r²SCAN gives nickel monosilicide in C2/m a mean Si-site bond distance (CN = 6) of 2.361 Å.
r²SCAN gives CdZnSiO4 in P2/m a mean Si-site bond distance (CN = 6) of 1.825 Å.